First-principles data

## (V_As + H) near the interface of cation-terminated In0.5Ga0.5As(001) with overlying Al2O3, 7.9 Å into the In0.5Ga0.5As from interface 1, the upper cation-terminated (001) face of In0.5Ga0.5As against Al2O3
TASK results
remark: one site in one model; shallow levels aren't counted
stable charge across the gap of In0.5Ga0.5As: 0.00 e

## 4H-SiC (P63mc), Ga on Si's site next to Sc on Si's site, 4H polytype, charge -1, spin 1/2, on the hexagonal site of Si and the quasi-cubic site of Si, about Cs symmetry, nucleus: Si with 4 C at 1.87 to 1.89 Å, 4.51 Å from the atom with the most spin, mean of 2 alike
PBEsol on HSE06 geometries results
remark: the isotropic part lacks core polarization
isotropic ²⁹Si hyperfine coupling a: -3.49 MHz
axial ²⁹Si hyperfine coupling b (A∥ = a + 2b): -1.81 MHz

## InGaZnO4, recoiling O atom, layered, Ga/Zn-ordered structure, axes b < a < c, bonded to 1 Ga and 3 In, 182-atom cell at 0 K, kicked along [-0.93 1 -0.13], 51° from pointing at a bonded neighbour, on a line that passes 0.7 Å from the O atom 3.3 Å ahead, one trajectory after a recoil of 20.6 eV
r2SCAN molecular dynamics results
remark: may be off, as a trajectory didn't conserve energy well
time of the highest potential energy: 102.6 fs
distance of the struck atom from its site (at the highest potential energy): 5.54 Å
closest Ga-Ga approach in the cell: 2.83 Å
closest Ga-In approach in the cell: 3.09 Å
closest Ga-O approach in the cell: 1.59 Å
closest Ga-Zn approach in the cell: 2.69 Å

## AlN (10-10) face with all top aluminum sites singly occupied by NH2 and all top nitrogen sites singly occupied by hydrogen, Ga atom (bonded to 3 C, and to N of the surface) of intact adsorbed GaMe3, coverage 1.08 per nm²
r2SCAN+rVV10 results
shortest bond length Ga-C: 1.98 Å
longest bond length Ga-C: 2.00 Å
bond length Ga-N (to the surface): 2.14 Å
height above the adsorbate-free surface's top heavy atom: 1.9 Å

## bare tetragonal W2N(001), of the β-Mo2N type, ordered monolayer of the carboxylic acid C5H10O2 (R-COOH → RCOO* + ½ H2, R = butyl), 5.46 molecules per nm², 1 per cell
rev-vdW-DF2 results
remark: not checked against measurements; the uncoated surface has a lower, rebuilt form
reaction energy per molecule (from the uncoated surface and the gas, negative if favourable): -3.11 eV
reaction energy per area (from the uncoated surface and the gas, negative if favourable): -17.0 eV/nm²

## amorphous oxide with a metal composition of In:Ga:Zn = 5:1:3, O atom (bonded to 1 In and 3 Zn; 3.35 Å from the defect) at interstitial H (charge +1; as a hydroxyl; nearest metals In at 2.5 Å, In at 2.6 Å, Zn at 2.6 Å, In at 2.7 Å and Zn at 2.7 Å)
LAK on r2SCAN geometries results
remark: such values missed their lab check; a learned potential made the glass
quadrupole coupling C_Q of ¹⁷O: 2.67 MHz

## short-circuited Mo(110)/Pca2_1-HfO2(001)/Mo(110) heterostructure, 8 cation planes thick, bcc Mo strained to fit the film, abrupt single-domain model, polarization counted from cubic fluorite, with 1/2 H added for each outermost cation at its top interface, polarized toward the top interface, at the interface that the polarization points toward
r2SCAN+rVV10 results
remark: not checked against measurements
areal density of contacts from the film's H to the electrode's Mo: 6.4 per nm²
shortest length of contacts from the film's H to the electrode's Mo: 1.78 Å
mean length of contacts from the film's H to the electrode's Mo: 1.91 Å
areal density of contacts from the film's O to the electrode's Mo: 8.9 per nm²
shortest length of contacts from the film's O to the electrode's Mo: 2.07 Å
mean length of contacts from the film's O to the electrode's Mo: 2.16 Å

## bilayer of α-In2Se3-type In2S3 (fourfold side up) on α-In2Se3-type In2S3 (fourfold side down) in AbBcA AcBbA stacking, at -4% biaxial strain, sites lettered from the bottom, anions in capitals
HSE06-D3(BJ) on r2SCAN+rVV10 geometries results
remark: not checked against measurements; a layer's own planes slip at some shifts, so it may keep its form only by symmetry; sensitive to the layer spacing, which this method didn't relax
energy relative to AbBcA BaCcB stacking: 116.72 meV per unit cell